Simulation summary

crystal & case & theory & remark & E_ads of the molecule (negative = bound) [eV] \\
\hline
bare TiN(100) surface & N,N-dimethylaniline adsorbed, lateral cell area: 1.16 nm² & optB88-vdW//r2SCAN+rVV10 & not checked against measurements & -1.41 \\
amorphous TiO2 with 4.1 OH per nm² & H2O adsorbed on a full inhibitor layer of trimethoxy(propyl)silane (bound by Si(nPr)(OMe)3 + H* → SiC5H13O2* + CH4O; 2.0 per nm²), 1.46 nm² cell & rev-vdW-DF2//r2SCAN+rVV10 & r2SCAN+rVV10 missed its lab check on layers' densities and losses; one patch of a glass that a learned potential made; the reference surface relaxed to a lower form & -0.75 \\
amorphous Al2O3 surface bearing 7.2 OH groups per nm² & H2 adsorbed on a full inhibitor layer of methanesulfonic acid (bound by MeSO3H + OH* → CH3SO3* + H2O; 3.6 per nm²), lateral cell area: 1.11 nm² & ωB97M-V//r2SCAN+rVV10 & r2SCAN+rVV10 missed its lab check on layers' densities and losses; one patch of a glass that a learned potential made; the reference surface relaxed to a lower form; the slab has a lower form & -0.09 \\
clean W(110) & MoCl5 adsorbed on a full inhibitor layer of acetylacetone (enol) (bound by Hacac → C5H7O2* + ½ H2; 2.7 per nm²), lateral cell area: 1.48 nm² & optB88-vdW//r2SCAN+rVV10 & not checked against measurements; the inhibitors move aside, over an unknown barrier & -1.08 \\
bare Mo(110) & methanesulfonic acid adsorbed, 1.12 nm² cell & optB88-vdW//r2SCAN+rVV10 & not checked against measurements; a lower, reacted state exists & -1.03 \\
SiOCH model surface of methylated a-SiO2 (2.8 Si-CH3/nm², 1.4 OH/nm²) & bis(acetylacetonato)dicarbonylruthenium adsorbed, lateral cell area: 1.45 nm² & optB88-vdW//r2SCAN+rVV10 & not checked against measurements; one patch of a glass that a learned potential made; the slab may have a lower form & -1.36 \\
bare Cu(111) & tricarbonyl(2,3-dimethylbutadiene)ruthenium adsorbed on a full inhibitor layer of butanethiol (bound by BuSH → C4H9S* + ½ H2; 6.1 per nm²), 1.48 nm² cell & rev-vdW-DF2//r2SCAN+rVV10 & not checked against measurements & -0.38 \\
amorphous HfO2 surface bearing 6.7 OH groups per nm² & tetrakis(tert-butoxo)hafnium adsorbed on a full inhibitor layer of acetylacetone (enol) (bound by Hacac + OH* → C5H7O2* + H2O; 3.3 per nm²), less one molecule per cell,, lateral cell area: 1.19 nm² & optB88-vdW//r2SCAN+rVV10 & not checked against measurements; crowded by its periodic images; one patch of a glass that a learned potential made & -1.29 \\
clean Ru(0001) & bis(2,4-dimethylpentadienyl)ruthenium adsorbed on a full inhibitor layer of acetic acid (bound by AcOH → C2H3O2* + ½ H2; 7.6 per nm²), less one molecule per cell,, lateral cell area: 1.57 nm² & rev-vdW-DF2//r2SCAN+rVV10 & not checked against measurements & -0.49 \\
amorphous Si3N4 bearing 4.3 fluorine atoms and 4.3 NH groups per square nanometer & HfCl4 adsorbed, lateral cell area: 1.16 nm² & r2SCAN+rVV10 & not checked against measurements; one patch of a glass that a learned potential made; the slab has a lower form & -0.98 \\
amorphous Ta2O5 surface bearing 4.7 OH groups per nm² & tetrakis(dimethylamido)hafnium adsorbed on a full inhibitor layer of aniline (bound by aniline + OH* → C6H6N* + H2O; 3.9 per nm²), lateral cell area: 1.27 nm² & HSE06-D3(BJ)//r2SCAN+rVV10 & not checked against measurements; one patch of a glass that a learned potential made; the slab has a lower form & -0.82 \\